First-principles data

We ran WC on Ni3CuAl2 (P3m1, trigonal) and found that its electronic DOS in a window of about ±0.2 eV centered on the Fermi energy is 0.913 states/eV per atom, its spin polarisation in the vicinity of the Fermi level is -25.86 % and its maximum local spin moment is 0.316 μ_B.
We ran PET-OMat-S (machine-learned potential) on InGa2P2Sb (Cm, monoclinic) and found that its mean atomic volume is 25.7 A^3/atom.
When antiperovskite La3InO (Pm-3m, cubic) (0.5 GPa) is calculated with HSE06, the min. optical phonon freq. at Γ (imag. as negative) is 88.97 cm-1.
In experiments on MgO (Fm-3m), the band gap is 7.8 eV (direct). When MgO (magnesia) (Fm-3m, cubic) is calculated with evGW0@r²SCAN, the calculated minimum direct band gap is 8.188 eV.
We ran PET-OMAD-S (machine-learned potential) on HfAg2In (F-43m, cubic) and found that its mean atomic volume is 18.8 A^3/atom.
We ran PBEsol on ZrRh2Ga (I4/mmm, tetragonal) and found that its min. optical phonon freq. at Γ (imag. as negative) is 143.9 cm-1, its 300 K lattice-scattering resistivity in the basal plane is 72.62 μΩ cm, its phonon-limited resistivity along the c axis at 300 K is 6.072 μΩ cm, its total EPC strength λ is 0.255 and its electronic mean free path at T = 300 K is 11.79 nm.
We ran r2SCAN on WTiZrSnS8 (P-1, triclinic) and found that its electronic DOS in a window of about ±0.4 eV centered on the Fermi energy is 0.332 states/eV per atom.
We ran PET-OMat-S (machine-learned potential) on TaMo2WN4 (Amm2, orthorhombic) and found that its isotropic shear modulus μ (Hill approximation) is 165.4 GPa, its E_VRH is 430.1 GPa, its highest zone-center phonon frequency of the computed cell is 627.0 cm-1, its Mo3WN4–Ta3WN4 mixing energy (P-6m2 endmembers as reference) is -17.01 meV/atom, its ν (Hill average) is 0.300 and its longitudinal wave speed c_L in a polycrystal is 6.891 km s⁻¹.